DFT results

At the r2SCAN+rVV10 on rescaled PBEsol geometries level, (0001) cleavage through a layer of substitutional Bi on Co sites in hexagonal cobalt in P6_3/mmc (4.78 Bi per nm² or 1 per 4 primitive cells of the plane, neutral cell, cut between atomic planes 1.98 Å apart) (remark: not checked against measurements) shows a change in the rigid work of separation per Bi atom (from the pure crystal's) of -2.22 eV, a peak traction (in rigid separation, estimated at PBEsol's peak opening) of 22.9 GPa and a relative change in the peak traction (from the pure crystal's, estimated at PBEsol's peak opening) of -37.8 %.
At the PBEsol on rescaled r2SCAN geometries level, cleavage through a sheet of Bi on Ir sites in the (111) plane of Ir in Fm-3m (3.91 Bi per nm² or 1 per 4 primitive cells of the plane, neutral cell, cut between atomic planes 2.22 Å apart) (remark: not checked against measurements) shows a change in the rigid work of separation per Bi atom (from the pure crystal's) of -2.14 eV, a peak traction (in rigid separation, estimated at r2SCAN's peak opening) of 32.4 GPa and a relative change in the peak traction (from the pure crystal's, estimated at r2SCAN's peak opening) of -27.5 %.